First-principles data

According to harmonic transition-state theory on optB88-vdW//rev-vdW-DF2, the surface reaction W(C2H5)F5(ads) + H(ads) → WF5(ads) + C2H6(ads) on W(110) (remark: the same calculation in rev-vdW-DF2 missed its lab check on barriers; only an estimate, as no saddle converged; a reactant or product has no intact minimum) has a 300 °C reverse rate constant per site at unit coverages, log10(k/s⁻¹) of -0.2.

At the rev-vdW-DF2 level, CHCHC(O)CHC on the (0001) surface of ruthenium shows a shortest adsorbate-to-substrate C–Ru bond distance of 2.01 angstrom, a shortest adsorbate-to-substrate O–Ru bond distance of 2.16 angstrom, a shortest adsorbate-to-substrate H–Ru bond distance of 2.00 angstrom, a length of the longest C-C bond within the adsorbed species of 1.47 angstrom, a length of the longest C-H bond within the adsorbed species of 1.16 angstrom and a length of the C–O bond in the adsorbed state of 1.31 angstrom.

According to r2SCAN+rVV10 with HSE06 band edges, interstitial Pt in zinc-blende InP (F-43m) (in the growth that favours it most, with chemical potentials relative to the elements of -1.37 eV for Pt) (remark: a lower state may be missing; not checked against measurements) has a charge-state +2 formation energy (EF at the VB maximum) of 2.35 eV, a charge-state +1 formation energy (EF at the VB maximum) of 2.37 eV, a charge-state 0 formation energy (EF at the VB maximum) of 2.83 eV and a defect formation energy E^f for a mid-gap Fermi level of 2.83 eV.

At the HSE06 on r2SCAN geometries level, a Zn atom (bonded to 4 O at 1.90 to 2.09 Å) in amorphous phase of In-Ga-Zn-O with 4:2:3 cation stoichiometry (quenched structure 5, no defects) (remark: such values missed their lab check; a learned potential made the glass) shows a C_Q(⁶⁷Zn) of -34.0 MHz.